Calculated properties

a-Al$_{2}$O$_{3}$ with an OH site density of 7.2 sites/nm², reaction O-H* + MoCl5 → O-MoCl4* + HCl at a full inhibitor layer of benzoic acid (bound by PhCOOH + OH* → C7H5O2* + H2O; 4.5 per nm²), less one molecule per cell,, A = 1.11 nm² per cell by HSE06-D3(BJ)//r2SCAN+rVV10 (remark: not checked against measurements; one patch of a glass that a learned potential made; other bonds change too; the slab has a lower form) => reaction energy from the separated reactants to the adsorbed products -1.27 eV, reaction energy including product desorption, relative to the separated reactants -1.20 eV
a-SiO$_{2}$ with an OH site density of 4.1 sites/nm², reaction O-[C3H9Si]* + NiCp2 → O-Ni(C5H5)* + [C3H9Si]C5H5 (NiCp2 = bis(cyclopentadienyl)nickel) at a full inhibitor layer of (dimethylamino)trimethylsilane (bound by SiMe3(NMe2) + H* → SiC3H9* + C2H7N; 2.8 per nm²), in-plane cell area 1.45 nm², pressure of the gas 10 Pa by transition-state theory on HSE06-D3(BJ)//r2SCAN+rVV10 (remark: not checked against measurements; its electronic state is in doubt; one patch of a glass that a learned potential made; the slab has a lower form; with estimated vibrations) => base-10 logarithm of the per-site net rate in s⁻¹ at 150 °C, assuming no competing reactions -33.9, base-10 logarithm of the per-site net rate in s⁻¹ at 250 °C, assuming no competing reactions -27.4, base-10 logarithm of the per-site net rate in s⁻¹ at 350 °C, assuming no competing reactions -23.0
pristine Mo(110), reaction Ru(acac)2(CO)2 → Ru(acac)(CO)2* + acac* (Ru(acac)2(CO)2 = bis(acetylacetonato)dicarbonylruthenium), A = 1.54 nm² per cell by RPBE//r2SCAN+rVV10 (remark: r2SCAN+rVV10 missed its lab check on barriers; a higher saddle may lie on the way; a lower path may exist; a structure isn't fully relaxed; an unconfirmed saddle; the saddle may be that of another motion) => TS energy relative to separated reactants -1.25 eV, largest E$_{a}$ from a path minimum 0.60 eV
pristine (100) surface of TiN, reaction MoCl5 → MoCl4* + Cl* at a full inhibitor layer of ethanethiol (bound by EtSH → C2H5S* + ½ H2; 5.0 per nm²), less one molecule per cell,, A = 1.78 nm² per cell by optB88-vdW//r2SCAN+rVV10 (remark: not checked against measurements) => reaction energy from the separated reactants to the adsorbed products -3.11 eV
aminated monoclinic HfO2(001), with 3.8 bridging NH2 and 3.8 bridging OH per nm², MoO2Cl2 adsorbed on a full inhibitor layer of aniline (bound by aniline + NH2* → C6H6N* + NH3; 3.8 per nm²), less one molecule per cell,, 1.06 nm² cell by HSE06-D3(BJ)//r2SCAN+rVV10 (remark: not checked against measurements; the slab has a lower form) => molecular adsorption energy (negative if bound) -1.66 eV
pristine W(110), reaction SiH3(NSi2H6) → SiH3(NSi2H6)* (between the inhibitors) at a full inhibitor layer of aniline (bound by aniline → C6H6N* + ½ H2; 2.7 per nm²), A = 1.48 nm² per cell by optB88-vdW//r2SCAN+rVV10 (remark: not checked against measurements; the inhibitors move aside, over an unknown barrier; the top may be a constrained point on the way into the layer) => TS energy relative to separated reactants -0.47 eV, E$_{a}$ from the adsorbed state 0.32 eV
β-Si3N4(0001) with 6.0 Si-H and 6.0 NH per nm², reaction Si-H* + MoF6 → Si-F* + MoHF5, 1.50 nm² cell by optB88-vdW//r2SCAN+rVV10 (remark: r2SCAN+rVV10 missed its lab check on barriers) => TS energy relative to separated reactants 0.35 eV
Cl/Si$_{0.5}$Ge$_{0.5}$(100)-(2×1) (two Cl per dimer, one on each atom), reaction GeCl4 → GeCl3* + Cl* (opening one of the surface's Si-Ge bonds), in-plane cell area 1.22 nm², pressure of the gas 10 Pa by transition-state theory on rev-vdW-DF2//r2SCAN+rVV10 (remark: this method missed its lab check on sticking probabilities; a lower path may exist; one random arrangement of the alloy; the product can fall back, so it assumes a further step that takes 1 s) => base-10 logarithm of the per-site net rate in s⁻¹ at 150 °C, assuming no competing reactions -27.5, base-10 logarithm of the per-site net rate in s⁻¹ at 250 °C, assuming no competing reactions -22.2, base-10 logarithm of the per-site net rate in s⁻¹ at 350 °C, assuming no competing reactions -19.1, base-10 logarithm of the per-site net rate in s⁻¹ at 450 °C, assuming no competing reactions -18.1
bare Ru(0001), reaction C3H8ClSi* + H2O → SiMe3Cl + OH* at a full inhibitor layer of chlorotrimethylsilane (bound by SiMe3Cl → SiC3H8Cl* + ½ H2; 2.5 per nm²), 1.57 nm² cell, gas at 10 Pa by transition-state theory on optB88-vdW//r2SCAN+rVV10 (remark: r2SCAN+rVV10 missed its lab check on layers' densities and losses; a barrierless path may exist; a higher saddle may lie on the way; includes a rearrangement of the surface; other bonds change too; some of the layer's molecules broke further as it was packed; the loss may only thin the layer) => base-10 logarithm of the per-site net rate in s⁻¹ at 150 °C, assuming no competing reactions 1.2, base-10 logarithm of the per-site net rate in s⁻¹ at 250 °C, assuming no competing reactions 1.1, base-10 logarithm of the per-site net rate in s⁻¹ at 350 °C, assuming no competing reactions 1.1, base-10 logarithm of the per-site net rate in s⁻¹ at 450 °C, assuming no competing reactions 1.1
pristine Cu(111), reaction HfCp2Me2 → HfC11H13* + CH3* (HfCp2Me2 = bis(cyclopentadienyl)dimethylhafnium) at a full inhibitor layer of aniline (bound by aniline → C6H6N* + ½ H2; 5.4 per nm²), less one molecule per cell,, in-plane cell area 1.48 nm², pressure of the gas 10 Pa by transition-state theory on optB88-vdW//r2SCAN+rVV10 (remark: not checked against measurements; a surface atom is drawn up, over an unknown barrier; from a constrained structure, not a true saddle; with estimated vibrations) => log10 of the surface reaction rate constant relative to the adsorbed state, k in s⁻¹, T = 250 °C -29.9
a-InGaZnO$_{4}$ with an OH site density of 6.9 sites/nm², reaction Hf(OtBu)4 → Hf(OtBu)3* + OtBu* (with one of the surface's OH pulled off it and onto the Hf in the product's settled form; Hf(OtBu)4 = tetrakis(tert-butoxo)hafnium), A = 2.33 nm² per cell by optB88-vdW//r2SCAN+rVV10 (remark: r2SCAN+rVV10 missed its lab check on barriers; a lower path may exist; one patch of a glass that a learned potential made; the slab has a lower form) => TS energy relative to separated reactants -1.32 eV
amorphous Ta2O5 with 4.7 OH per nm², carrying the product of O-H* + Mo(PhEt)2 → O-Mo(PhEt)(PhEt·H)*, H2 adsorbed, 1.27 nm² cell by transition-state theory on r2SCAN+rVV10 (remark: not checked against measurements; includes a rearrangement of the surface; one patch of a glass that a learned potential made; the precursor's own reaction is doubtful; the slab has a lower form) => activation energy for molecular desorption from the Arrhenius equation at 250 °C 0.10 eV, log10 of the pre-exponential for desorption of the adsorbed molecule without reaction, in s⁻¹, at 250 °C 13.0, log10 of the rate coefficient for molecular desorption in s⁻¹ at 150 °C 11.8, log10 of the rate coefficient for molecular desorption in s⁻¹ at 250 °C 12.0, log10 of the rate coefficient for molecular desorption in s⁻¹ at 350 °C 12.2, log10 of the rate coefficient for molecular desorption in s⁻¹ at 450 °C 12.2